Simulation summary

Task: estimate the ωB97M-V//ωB97X-D3(BJ) result for the reactant complex of the gas-phase ligand exchange Cu(acac)2 + Al(C2H5)3 → Cu(C2H5)(acac) + Al(C2H5)2(acac) (doublet; acac: acetylacetonate) (remark: not checked against measurements).
Answer: 298 K enthalpy referenced to the isolated reactants -100.1 kJ/mol

Q: What does PW6B95-D3(BJ)//ωB97X-D3(BJ) give for the entrance-channel complex of the gas-phase InCl₂F + HF → InClF₂ + HCl protolysis (singlet state) (remark: not checked against measurements)?
A: The 298 K enthalpy referenced to the isolated reactants is -37.5 kJ/mol.

Task: estimate the PW6B95-D3(BJ)//ωB97X-D3(BJ) result for the product complex (PC) for the abstraction Al(C₂H₅)₃(g) + NH₂(g) → Al(C₂H₄)(C₂H₅)₂(g) + NH₃(g) (spin doublet) (remark: not checked against measurements).
Answer: 298 K enthalpy referenced to the isolated reactants -160.1 kJ/mol

Task: estimate the PW6B95-D3(BJ)//ωB97X-D3(BJ) result for the product complex of the gas-phase abstraction WH2Cp2 + O → WHCp2 + OH (triplet state) (remark: not checked against measurements; strong spin-orbit coupling is left out).
Answer: 298 K enthalpy referenced to the isolated reactants -334.5 kJ/mol

Task: estimate the r²SCAN-D4//ωB97X-D3(BJ) result for the reactant complex of the gas-phase oxidative addition TaHCp2 + HF → TaH2Cp2F (triplet state) (remark: not checked against measurements; strong spin-orbit coupling is left out).
Answer: 298 K enthalpy referenced to the isolated reactants -41.0 kJ/mol

Q: What does PW6B95-D3(BJ)//ωB97X-D3(BJ) give for the reactant complex of the gas-phase protolysis WO(NH2)3F + NH3 → WO(NH2)4 + HF (singlet) (remark: not checked against measurements)?
A: The 298 K enthalpy referenced to the isolated reactants is -21.8 kJ/mol.

Q: What does ωB97M-V//ωB97X-D3(BJ) give for the product complex of the gas-phase ligand exchange IrCl(CO)₃ + Al(N(CH₃)₂)3 → Ir(N(CH₃)₂)(CO)₃ + Al(N(CH₃)₂)2Cl (singlet state) (remark: not checked against measurements)?
A: The 298 K enthalpy referenced to the isolated reactants is -174.1 kJ/mol.

Task: estimate the PBE0-D3(BJ)//ωB97X-D3(BJ) result for the product complex of the gas-phase abstraction Rh(EtCp)(chd) + F → Rh(cyclo[CH2CHCHCHCHCH])(EtCp) + HF (doublet; chd: 1,3-cyclohexadiene) (remark: not checked against measurements).
Answer: 298 K enthalpy referenced to the isolated reactants -246.7 kJ/mol

Task: estimate the ωB97M-V//ωB97X-D3(BJ) result for the post-reaction complex of the ligand exchange TaF₅ + GeH₄ → TaHF₄ + GeH₃F in the gas phase (singlet state) (remark: not checked against measurements).
Answer: 298 K enthalpy referenced to the isolated reactants 64.5 kJ/mol

Task: estimate the ωB97M-V//ωB97X-D3(BJ) result for the entrance-channel complex of the gas-phase SiCl(CH₃)(OH)₂ + H₂O → SiCl(OH)₃ + CH₄ protolysis (singlet state) (remark: not checked against measurements).
Answer: 298 K enthalpy referenced to the isolated reactants -27.5 kJ/mol

Q: What does PW6B95-D3(BJ)//ωB97X-D3(BJ) give for the encounter complex of the gas-phase protolysis SnCl₂ + (CH₃)₃CNH₂ → Sn((CH₃)₃CNH)Cl + HCl (singlet state) (remark: not checked against measurements)?
A: The 298 K enthalpy referenced to the isolated reactants is -104.0 kJ/mol.

Q: What does ωB97M-V//ωB97X-D3(BJ) give for a ligand-exchange intermediate for RhCl(CO)₂(g) + BBr₃(g) → RhBr(CO)₂(g) + BBr₂Cl(g) (spin multiplicity 1, containing both the breaking and the forming bonds) (remark: not checked against measurements)?
A: The 298 K enthalpy referenced to the isolated reactants is -124.1 kJ/mol.